[rev-vdW-DF2] surface reaction CH₃C(CH₃)NH_ads → CH₃C(CH₃)N_ads + H_ads on single-crystal Mo(321): d(N–H) at the transition state for the bond being cleaved = 1.37 angstrom, modulus of the imaginary harmonic frequency of the transition structure on a rigid slab = 1269 1/cm, transition-state net Bader charge of the adsorbate = -0.95 e, E_ZPE(TS) − E_ZPE(IS) = -0.20 eV
[rev-vdW-DF2] the reaction CH3C(CH3)NH* → CH3C(CH3)N* + H* on N/Ti-terminated TiN(100): d(N–H) at the transition state for the bond being cleaved = 1.46 angstrom, modulus of the imaginary harmonic frequency of the transition structure on a rigid slab = 872 1/cm, transition-state net Bader charge of the adsorbate = -0.15 e, E_ZPE(TS) − E_ZPE(IS) = -0.19 eV
[rev-vdW-DF2] NH* + O* → OH* + N* on NiSi₂ (111), Si-terminated surface: d(N–H) at the transition state for the bond being cleaved = 1.28 angstrom, d_TS(H-O), forming bond = 1.25 angstrom, modulus of the imaginary harmonic frequency of the transition structure on a rigid slab = 1139 1/cm, transition-state net Bader charge of the adsorbate = -2.66 e, E_ZPE(TS) − E_ZPE(IS) = -0.11 eV
[rev-vdW-DF2] the reaction Ta(CH3)(NH)Cl2* → Ta(CH3)NCl2* + H* on N-terminated ε-TaN(10-11) (remark: the barrier may be far too high, as the path may not begin at the reactant's lowest pose): d(N–H) at the transition state for the bond being cleaved = 1.33 angstrom, modulus of the imaginary harmonic frequency of the transition structure on a rigid slab = 1294 1/cm, transition-state net Bader charge of the adsorbate = -0.97 e, E_ZPE(TS) − E_ZPE(IS) = -0.22 eV